Computed values

According to PBE, SnSi9C2 (Cm) has a density of states within about 0.4 eV of the Fermi level of 0.121 states/eV per atom.